DFT results

HCl/β-Si₃N₄(10-10) (1.5 molecules nm⁻² adsorbed on the clean surface) (1.32 nm^2 surface supercell) was studied in r²SCAN+rVV10 (remark: a rebuilt layer, which a real surface needn't reach), where its mean Bader charge per added chlorine atom bonded to 1 Si equals -0.79 e and its ⟨d(Cl–Si)⟩ for added Cl bonded to 1 Si equals 2.041 Å.
Si(110), each top Si atom capped by one H, after adsorption of 0.8 HCl nm⁻² (1.25 nm^2 surface supercell) was studied in r²SCAN+rVV10 (remark: a rebuilt layer, which a real surface needn't reach), where its mean Bader charge per added chlorine atom bonded to 1 Si equals -0.78 e and its ⟨d(Cl–Si)⟩ for added Cl bonded to 1 Si equals 2.094 Å.
initially clean amorphous HfO₂ after adsorption of 7.5 HF/nm² (1.20 nm^2 surface supercell) was studied in r²SCAN+rVV10 (remark: a rebuilt layer, which a real surface needn't reach; one patch of a glass that a learned potential made), where its mean Bader charge per added fluorine atom bonded to 1 Hf equals -0.75 e and its ⟨d(F–Hf)⟩ for added F bonded to 1 Hf equals 1.967 Å.